Calculated properties

Within HSE06, the (001) surface of Y2Zr8O19 (P-4m2) (ending in O over Y, from the bulk band edges) is found to have an electron affinity (EA) of 4.89 eV. A Sr–La defect pair (Sr_Hf–La_Zr) in monoclinic ordered Hf0.5Zr0.5O2 (Pc, no. 7) (compositionally ordered alloy) was studied in HSE06, where its metastable (2-/1-) thermodynamic transition level above the valence band edge equals 1.83 eV, its metastable (2-/1-) thermodynamic transition level below the conduction band edge equals 3.75 eV, its metastable (3-/2-) thermodynamic transition level above the valence band edge equals 1.05 eV and its metastable (3-/2-) thermodynamic transition level below the conduction band edge equals 4.53 eV. orthorhombic CdHgAsBr (Pmma, no. 51) was studied in r²SCAN+rVV10, where its volume equals 30.4 Å³ per atom. N incorporated on the Te sublattice in orthorhombic ordered CdTe0.75Se0.25 (Pmm2, no. 25) (2g position, fractional coordinates 0, 0.26, 0.76, growth environment where the defect forms most readily) was studied in r²SCAN+rVV10 with HSE06 band edges, where its E_f(q = +1, E_F = E_VBM) equals 4.28 eV, its E_f(q = 0, E_F = E_VBM) equals 3.51 eV and its E_f(q = -1, E_F = E_VBM) equals 3.55 eV.